First-principles data

Crystal, Space group, Theory, Result
Rb₃Ce₂NdS₆, C2/m, r2SCAN+rVV10, "electrons per atom (filled shells, S 3p) 4.9; band centre from the valence band top (filled shells, S 3p) -3.06 eV"
Pd₉Sn₂Te, P4/mmm, r²SCAN, "electrons per atom (filled shells, Pd 4d) 9.4; band centre from the Fermi level (filled shells, Pd 4d) -2.93 eV; electrons per atom (filled shells, Sn 5s) 1.4; band centre from the Fermi level (filled shells, Sn 5s) -7.92 eV; electrons per atom (filled shells, Sn 5p) 2.4; band centre from the Fermi level (filled shells, Sn 5p) -4.52 eV"
Ca2Rh4InGa3, P-4m2, r²SCAN, "electrons per atom (filled shells, Rh 4d) 8.6; band centre from the Fermi level (filled shells, Rh 4d) -2.22 eV; electrons per atom (filled shells, In 5s) 1.1; band centre from the Fermi level (filled shells, In 5s) -6.09 eV; electrons per atom (filled shells, In 5p) 2.0; band centre from the Fermi level (filled shells, In 5p) -3.29 eV"
Pd₁₄CuGe, Amm2, r²SCAN, "electrons per atom (filled shells, Pd 4d) 9.3; band centre from the Fermi level (filled shells, Pd 4d) -2.55 eV; electrons per atom (filled shells, Cu 3d) 9.8; band centre from the Fermi level (filled shells, Cu 3d) -2.10 eV; electrons per atom (filled shells, Ge 4s) 1.4; band centre from the Fermi level (filled shells, Ge 4s) -9.14 eV"
Cs₁₀O₃I₄, I4/mmm, r2SCAN+rVV10, "electrons per atom (filled shells, Cs 5p) 6.0; band centre from the valence band top (filled shells, Cs 5p) -9.53 eV; electrons per atom (filled shells, O 2p) 5.5; band centre from the valence band top (filled shells, O 2p) -0.62 eV; electrons per atom (filled shells, I 5p) 5.7; band centre from the valence band top (filled shells, I 5p) -3.85 eV"
LaIrPd₂Al₄, R3̄m, r²SCAN, "electrons per atom (filled shells, La 5d) 2.1; band centre from the Fermi level (filled shells, La 5d) -1.62 eV; electrons per atom (filled shells, La 4f) 0.1; band centre from the Fermi level (filled shells, La 4f) -1.03 eV; electrons per atom (filled shells, Ir 5d) 8.2; band centre from the Fermi level (filled shells, Ir 5d) -3.61 eV"
Y₅SnTe₄, I4/m, r2SCAN+rVV10, "electrons per atom (filled shells, Te 5s) 1.6; band centre from the Fermi level (filled shells, Te 5s) -12.86 eV; electrons per atom (filled shells, Te 5p) 4.5; band centre from the Fermi level (filled shells, Te 5p) -4.54 eV"
Pt3Zn2Ga, Cmmm, r²SCAN, "electrons per atom (filled shells, Ga 4p) 2.5; band centre from the Fermi level (filled shells, Ga 4p) -5.18 eV"
MnCoAlSi, Pmmm, r²SCAN, "electrons per atom (filled shells, Si 3p) 2.9; band centre from the Fermi level (filled shells, Si 3p) -5.12 eV"
Rb4Ag2SbAs, Amm2, r2SCAN+rVV10, "electrons per atom (filled shells, Rb 4p) 6.0; band centre from the valence band top (filled shells, Rb 4p) -11.96 eV; electrons per atom (filled shells, Ag 4d) 9.9; band centre from the valence band top (filled shells, Ag 4d) -3.89 eV; electrons per atom (filled shells, Sb 5s) 1.7; band centre from the valence band top (filled shells, Sb 5s) -8.14 eV"
Y11Rh4Ga9, Cmmm, r²SCAN, "electrons per atom (filled shells, Ga 4p) 2.3; band centre from the Fermi level (filled shells, Ga 4p) -2.07 eV"
MgAgAuIn, F4̄3m, r²SCAN, "electrons per atom (filled shells, Ag 4d) 9.8; band centre from the Fermi level (filled shells, Ag 4d) -5.67 eV; electrons per atom (filled shells, Au 5d) 9.7; band centre from the Fermi level (filled shells, Au 5d) -5.29 eV; electrons per atom (filled shells, In 5s) 1.4; band centre from the Fermi level (filled shells, In 5s) -6.37 eV"
K₂Co₃F₈, C2/m, r2SCAN+U, "electrons per atom (filled shells, K 3p) 6.0; band centre from the valence band top (filled shells, K 3p) -11.62 eV; electrons per atom (filled shells, Co 3d) 7.1; band centre from the valence band top (filled shells, Co 3d) -2.32 eV; electrons per atom (filled shells, F 2p) 5.8; band centre from the valence band top (filled shells, F 2p) -3.91 eV"
La₂Pd₄GaAs₃, P4̄m2, r²SCAN, "electrons per atom (filled shells, La 5d) 2.1; band centre from the Fermi level (filled shells, La 5d) -2.64 eV; electrons per atom (filled shells, La 4f) 0.2; band centre from the Fermi level (filled shells, La 4f) -1.90 eV; electrons per atom (filled shells, Pd 4d) 9.2; band centre from the Fermi level (filled shells, Pd 4d) -3.52 eV"
Sm4Pd4Si3, C2/c, r²SCAN, "electrons per atom (filled shells, Sm 5d) 2.1; band centre from the Fermi level (filled shells, Sm 5d) -2.59 eV; electrons per atom (filled shells, Pd 4d) 9.2; band centre from the Fermi level (filled shells, Pd 4d) -3.81 eV; electrons per atom (filled shells, Si 3p) 3.0; band centre from the Fermi level (filled shells, Si 3p) -2.91 eV"
YNiRh₂Si₂, Imma, r²SCAN, "electrons per atom (filled shells, Y 4d) 2.0; band centre from the Fermi level (filled shells, Y 4d) -3.10 eV; electrons per atom (filled shells, Ni 3d) 8.9; band centre from the Fermi level (filled shells, Ni 3d) -2.54 eV; electrons per atom (filled shells, Rh 4d) 8.4; band centre from the Fermi level (filled shells, Rh 4d) -3.40 eV"
MoPt₁₂In₃, P4/mmm, r²SCAN, "electrons per atom (filled shells, Mo 4d) 5.0; band centre from the Fermi level (filled shells, Mo 4d) -3.60 eV; electrons per atom (filled shells, Pt 5d) 9.0; band centre from the Fermi level (filled shells, Pt 5d) -3.40 eV; electrons per atom (filled shells, In 5s) 1.2; band centre from the Fermi level (filled shells, In 5s) -6.48 eV"
C22H20F12HgN4P2, P-1, r2SCAN+rVV10, "electrons per atom (filled shells, C 2p) 2.8; band centre from the valence band top (filled shells, C 2p) -4.62 eV; electrons per atom (filled shells, P 3p) 0.8; band centre from the valence band top (filled shells, P 3p) -7.91 eV; electrons per atom (filled shells, F 2p) 5.6; band centre from the valence band top (filled shells, F 2p) -4.77 eV"
Na4NpO5, I4/m, r2SCAN+U, "electrons per atom (filled shells, Np 6d) 1.8; band centre from the valence band top (filled shells, Np 6d) -2.82 eV; electrons per atom (filled shells, Np 5f) 3.6; band centre from the valence band top (filled shells, Np 5f) -1.07 eV; electrons per atom (filled shells, O 2p) 4.8; band centre from the valence band top (filled shells, O 2p) -1.68 eV"
Zr₄Cr, I4/m, r²SCAN, "electrons per atom (filled shells, Zr 4d) 3.1; band centre from the Fermi level (filled shells, Zr 4d) -1.44 eV; electrons per atom (filled shells, Cr 3d) 4.9; band centre from the Fermi level (filled shells, Cr 3d) -2.36 eV"
BaAu₆Sn₈, R3̄, r²SCAN, "electrons per atom (filled shells, Sn 5p) 2.6; band centre from the Fermi level (filled shells, Sn 5p) -3.07 eV"
Ni8Zn2In, C2/m, r²SCAN, "electrons per atom (filled shells, In 5p) 2.7; band centre from the Fermi level (filled shells, In 5p) -4.06 eV"
Li₂PtBr₆, P3̄1m, r2SCAN+rVV10, "electrons per atom (filled shells, Pt 5d) 8.3; band centre from the valence band top (filled shells, Pt 5d) -3.39 eV; electrons per atom (filled shells, Br 4p) 5.4; band centre from the valence band top (filled shells, Br 4p) -1.74 eV"
Ti₃Ir₃Ge₂Si, P6̄2m, r²SCAN, "electrons per atom (filled shells, Ti 3d) 2.9; band centre from the Fermi level (filled shells, Ti 3d) -2.29 eV; electrons per atom (filled shells, Ir 5d) 8.0; band centre from the Fermi level (filled shells, Ir 5d) -3.80 eV; electrons per atom (filled shells, Ge 4s) 1.3; band centre from the Fermi level (filled shells, Ge 4s) -10.12 eV"
SrPd2Pt3, P6/mmm, r²SCAN, "electrons per atom (filled shells, Pd 4d) 9.3; band centre from the Fermi level (filled shells, Pd 4d) -2.70 eV; electrons per atom (filled shells, Pt 5d) 9.0; band centre from the Fermi level (filled shells, Pt 5d) -3.06 eV"
La₄Rh₈P₉, Cmcm, r²SCAN, "electrons per atom (filled shells, P 3p) 3.5; band centre from the Fermi level (filled shells, P 3p) -4.47 eV"
LuBi2O4Br, P4/mmm, r²SCAN, "electrons per atom (filled shells, Lu 5d) 1.1; band centre from the valence band top (filled shells, Lu 5d) -3.20 eV; electrons per atom (filled shells, Lu 4f) 14; band centre from the valence band top (filled shells, Lu 4f) -2.26 eV; electrons per atom (filled shells, Bi 6s) 1.7; band centre from the valence band top (filled shells, Bi 6s) -8.33 eV"
Bi₂GeS₄, Pnma, r2SCAN+rVV10, "electrons per atom (filled shells, Bi 6s) 2.0; band centre from the valence band top (filled shells, Bi 6s) -10.16 eV; electrons per atom (filled shells, Bi 6p) 2.2; electrons per atom (filled shells, Ge 4s) 1.9; band centre from the valence band top (filled shells, Ge 4s) -6.31 eV; electrons per atom (filled shells, Ge 4p) 1.8"
RbCaInF₆, Imma, r²SCAN, "electrons per atom (filled shells, F 2p) 5.7; band centre from the valence band top (filled shells, F 2p) -1.15 eV"
LaRhPdAs₂, P4/nmm, r²SCAN, "electrons per atom (filled shells, La 5d) 2.1; band centre from the Fermi level (filled shells, La 5d) -2.70 eV; electrons per atom (filled shells, La 4f) 0.2; band centre from the Fermi level (filled shells, La 4f) -1.88 eV; electrons per atom (filled shells, Rh 4d) 8.3; band centre from the Fermi level (filled shells, Rh 4d) -3.08 eV"
NpFe, Fd-3m, r²SCAN, "electrons per atom (filled shells, Np 6d) 3.0; band centre from the Fermi level (filled shells, Np 6d) -2.76 eV; electrons per atom (filled shells, Np 5f) 4.2; band centre from the Fermi level (filled shells, Np 5f) -1.30 eV; electrons per atom (filled shells, Fe 3d) 6.6; band centre from the Fermi level (filled shells, Fe 3d) -2.62 eV"
Ba3Pd2Ga3, Cmcm, r²SCAN, "electrons per atom (filled shells, Ba 5p) 5.9; band centre from the Fermi level (filled shells, Ba 5p) -13.96 eV; electrons per atom (filled shells, Pd 4d) 9.4; band centre from the Fermi level (filled shells, Pd 4d) -3.14 eV; electrons per atom (filled shells, Ga 4s) 1.5; band centre from the Fermi level (filled shells, Ga 4s) -5.89 eV"